Simulation summary

Within mBEEF, a neutral interstitial O atom (O<sub>i</sub>) in TiW<sub>2</sub> in I4/mmm (supercell of 27 atoms) is found to have an electronic density of states near the Fermi level (within about 0.4 eV) of 0.753 states/eV per atom.

Within CHGNet 0.3.0 (machine-learned potential), SrFe<sub>2</sub>ZrO<sub>6</sub> in Pmn2<sub>1</sub> (remark: not the ground state) is found to have an average volume per atom of 11.9 Å^3/atom.

Within hybrid DFT (HSE06), a FeNb<sub>2</sub>O<sub>6</sub>(001) slab in C2/m (11.9 Å thick layer) is found to have a conduction band minimum below the vacuum level of 2.09 eV.

Within HSEsol, Hf3Si2 in P4/mbm is found to have an electronic density of states near the Fermi level (within about 0.4 eV) of 0.511 states/eV per atom.

Lu substituting for Hf (next to 4 S, 1 Se and 1 Te) in Hf5S6Se2Te2 in Cm (1 in 10) was studied in vdW-DF2 (remark: doubtful), where its substitution energy equals -0.63 eV.

A Pb dopant on an In site (PbIn) (site 3 of 3) in Ba<sub>2</sub>Mg<sub>3</sub>In<sub>4</sub>Al in P-4m2 (substituted fraction x = 1/16) was studied in hybrid DFT (HSE06), where its electronic density of states near the Fermi level (within about 0.4 eV) equals 0.356 states/eV per atom.

A neutral In-on-As antisite defect (InAs) (next to 2 B) in InB<sub>5</sub>P<sub>3</sub>As<sub>3</sub> in Cm (supercell of 36 atoms) was studied in DFT (r2SCAN), where its electronic density of states near the Fermi level (within about 0.4 eV) equals 0.030 states/eV per atom.

Within MACE-MPA-0 (machine-learned potential), an As dopant on a N site (AsN) in Ti<sub>6</sub>CN<sub>2</sub> in P4<sub>2</sub>/mnm (substituted fraction x = 1/8) is found to have a substitution energy of 4.32 eV.

Within DFT (LDA), P substituting for Si (next to 2 C) in Si4C in I41/amd (1 in 40) is found to have an electronic density of states near the Fermi level (within about 0.4 eV) of 0.137 states/eV per atom.

Within hybrid DFT (HSE06), a Ti<sub>2</sub>TaZn<sub>6</sub>(10-10) slab in P6/mmm (12.6 Å thick layer) is found to have an electronic density of states near the Fermi level (within about 0.2 eV) of 0.559 states/eV per atom.

Within DFT (PBEsol), the (001) surface of Ca6Pt5Au in Immm (14.7 Å film) is found to have an E<sub>vac</sub> − E<sub>F</sub> of 2.98 eV.

A neutral Cl monovacancy (VCl) (site 2 of 3) in TaCl<sub>4</sub> in C2/m (supercell of 40 atoms) was studied in r2SCAN+rVV10, where its net spin magnetization integrated over the cell equals 1 μB and its largest local magnetic moment (spin contribution) equals 0.122 μB.

Within PET-OMAD-S (machine-learned potential), HfZrTi2As2 in I4mm is found to have a wavenumber of the lowest-lying optical phonon at the Brillouin zone centre (negative if imaginary) of 92.71 cm^-1.

Within hybrid DFT (HSE06), CaPd12 in P6/mmm is found to have an electronic density of states near the Fermi level (within about 0.4 eV) of 0.873 states/eV per atom, a G<sub>H</sub> of 31.24 GPa, a Young's modulus (Voigt–Reuss–Hill average) of 87.16 GPa, a C<sub>11</sub> of 189.6 GPa, a C<sub>12</sub> of 113.3 GPa and a C<sub>13</sub> of 121.0 GPa.

Within hybrid DFT (HSE06), a SrAg<sub>2</sub>S<sub>2</sub>(0001) slab in P-3m1 (6.9 Å thick layer) is found to have an ionization potential (IP) of 4.97 eV.

Within DFT (LDA), a TiNb<sub>2</sub>Mo<sub>3</sub>(100) slab in Cmm2 (9.5 Å thick layer) (remark: doubtful: it includes the strain energy of another functional's geometry) is found to have a surface energy σ of 3.26 J/m2.